The (010) surface of Ag3BrI2 (Imm2) (13.5 Å film) was studied in r2SCAN meta-GGA, where its conduction band minimum below the vacuum level equals 4.10 eV. Within DFT-LDA, the (11-20) surface plane of B8 MgTe (8.4 Å thick film) is found to have a conduction band minimum below the vacuum level of 4.27 eV. Within TASK, the (11-20) surface plane of Pb4SnSSe4 (#160) (8.5 Å thick film) is found to have a conduction band minimum below the vacuum level of 2.58 eV. The (1 0 0) surface plane of Ga4NPAs2 (#121) (5.3 Å thick film) was studied in r2SCAN meta-GGA, where its conduction band minimum below the vacuum level equals 4.50 eV. The (1 0 0) surface plane of Cs3AgF4 (#71) (8.1 Å thick film) was studied in HSE06 hybrid DFT, where its conduction band minimum below the vacuum level equals 0.88 eV. Within SOGGA, the (0 0 1) surface plane of In2ZrCl6 (#12) (22.9 Å thick film) (remark: doubtful: the cell may not be fully relaxed) is found to have a conduction band minimum below the vacuum level of 4.16 eV. The (0001) surface of Pt2AgTe3 (P-3m1) (5.2 Å film) was studied in HSE06 hybrid DFT, where its conduction band minimum below the vacuum level equals 4.09 eV. Within DFT (PBEsol), the (1 0 0) surface plane of CsNa2CuS2 (#139) (4.9 Å thick film) is found to have a conduction band minimum below the vacuum level of 1.76 eV. Within DFT (PBEsol), the (1 1 0) surface plane of Al2SiSe (#122) (4.0 Å thick film) is found to have a conduction band minimum below the vacuum level of 4.01 eV. The (1 0 0) surface plane of InAl2NP2 (#44) (9.4 Å thick film) was studied in HSE12s, where its conduction band minimum below the vacuum level equals 3.91 eV. Within TASK, the (110) surface of FeP4 (C2221) (8.9 Å film) is found to have a conduction band minimum below the vacuum level of 4.37 eV. The (1 0 1) surface plane of Sr2Sb2Te (#139) (16.6 Å thick film) was studied in HISS, where its conduction band minimum below the vacuum level equals 2.42 eV. The (1 1 0) surface plane of Pb2CdSeTe2 (#12) (8.3 Å thick film) was studied in DFT-LDA, where its conduction band minimum below the vacuum level equals 3.77 eV. Within HISS, the (10-10) surface plane of beta-TeO3 (5.7 Å thick film) is found to have a conduction band minimum below the vacuum level of 7.26 eV. The (11-20) surface of RaCa2As2 (P-3m1) (9.7 Å film) was studied in HISS, where its conduction band minimum below the vacuum level equals 2.31 eV. A sheet of CaSb2F12 (C2) (1 layer) was studied in r2SCAN+D4, where its conduction band minimum below the vacuum level equals 5.24 eV.